Formula	System	Theory	Remark	Result	measured
Cu contact on 6H-SiC(000-1)	-	r2SCAN with HSE06 band edges	this method failed its lab check	Schottky barrier to the conduction band 1.11 eV; Schottky barrier to the valence band 1.80 eV	Cu on SiC (6H): Schottky barrier for electrons 1.26 eV ((0001) face, laterally homogeneous, image-force corrected, I/V), Schottky barrier for holes 1.22 eV (300 K, p-type, I-V)
P2_12_12_1 Ag2SiO3(010) contacted by Im-3m Ta(110)	-	r2SCAN+rVV10 with HSE06 band edges	this method failed a lab check: a barrier's change between two metals on one substrate	Schottky barrier to the conduction band -0.09 eV; Schottky barrier to the valence band 2.11 eV	-
Pbcn CaB2O4(101) contacted by Pbcn FeAl3Si2(001)	-	r2SCAN+rVV10 with HSE06 band edges	this method failed a lab check: a barrier's change between two metals on one substrate	Schottky barrier to the conduction band 1.93 eV; Schottky barrier to the valence band 5.29 eV	-
PtSi contact on Si(100), with Zn segregation	-	r2SCAN with HSE06 band edges	this method failed its lab check	Schottky barrier to the conduction band 0.67 eV; Schottky barrier to the valence band 0.45 eV	-
VN contact on InAlP2(110)	-	r2SCAN with HSE06 band edges	this method failed a lab check: a barrier's change between two contacts on one III–V crystal; this method failed a lab check: a barrier's change between two nitrides or other such compounds on Si or Ge	Schottky barrier to the conduction band 1.06 eV; Schottky barrier to the valence band 1.17 eV	-
Pd2Ga contact on GaN(0001)	-	r2SCAN with HSE06 band edges	this method failed its lab check	Schottky barrier to the conduction band 0.99 eV; Schottky barrier to the valence band 2.16 eV	-
Ge in place of Si at the interface of C49-TiSi2(010) on Si(001)	1.69×10¹⁴ per cm²	DFT (r2SCAN)	an idealized interface; this method failed its lab check	n-type Schottky barrier ΦBn 0.41 eV; φB,p 0.37 eV	-
Fm-3m HfN(100) on I-42d SiO2(110)	-	r2SCAN+rVV10 with HSE06 band edges	this method failed a lab check: a barrier's change between two metals on one substrate	Schottky barrier to the conduction band 2.21 eV; Schottky barrier to the valence band 5.62 eV	-
TiRe contact on ZnTe(110)	-	r2SCAN with HSE06 band edges	this method failed its lab check	Schottky barrier to the conduction band 0.95 eV; Schottky barrier to the valence band 1.01 eV	-
Zr0.8Dy0.2O1.9–InGaAs2 interface	-	r2SCAN with hybrid band edges	a learned potential made the glass; this method failed its lab check; 4f levels left out	conduction band offset (insulator relative to the semiconductor) 2.407 eV; valence band offset (hole barrier) 2.639 eV	-
single-layer GaSe in contact with NbSe2	-	r2SCAN+rVV10 with HSE06 band edges	this method failed a lab check: a barrier's change between two contacts, against spectra	Schottky barrier to the conduction band 2.129 eV; Schottky barrier to the valence band 0.859 eV	-
Yb contact on 6H-SiC(000-1)	-	r2SCAN with HSE06 band edges	this method failed its lab check	Schottky barrier to the conduction band 1.86 eV; Schottky barrier to the valence band 1.04 eV	-